Simulation summary

At the PBEsol level, diffusion of the Si self-interstitial along the coincidence interface of tetragonal MoSi2(110) with Ti-terminated TiN(111) (matched at 4:9 surface cells, rotated by 0.1°, TiN strained by 0.9% and 0.6%) (remark: the same calculation in r2SCAN missed its lab check; an idealized interface) shows a segregation energy referenced to the identical defect in bulk MoSi2 (negative values favor segregation) of -1.80 eV.
At the r²SCAN level, diffusion of the interstitial N along the (103)[010] symmetric tilt grain boundary in C11b MoSi2 (remark: not checked against measurements) shows a segregation energy referenced to the identical defect in bulk MoSi2 (negative values favor segregation) of -1.36 eV.
At the RPBE level, diffusion of the pair of substitutional B and a vacancy on Si sites along the coincidence interface of tetragonal MoSi2(110) with Ta-terminated WC-type TaN(0001) (matched at 4:9 surface cells, rotated by 0.1°, TaN strained by 2.8% and 2.5%) (remark: the same calculation in r2SCAN missed its lab check; an idealized interface) shows a segregation energy referenced to the identical defect in bulk MoSi2 (negative values favor segregation) of -2.35 eV.
According to r²SCAN, diffusion of the Si self-interstitial along the coincidence interface of tetragonal MoSi2(110) with Ti(0001) (4:9 interface supercell, azimuthal rotation 0.1°, misfit strain of 2.8% and 2.5% taken up by Ti) (remark: this method missed its lab check; an idealized interface; metastable, as the host can rebuild around the defect; the defect probably lies lower away from the interface) has a segregation energy referenced to the identical defect in bulk MoSi2 (negative values favor segregation) of -4.40 eV.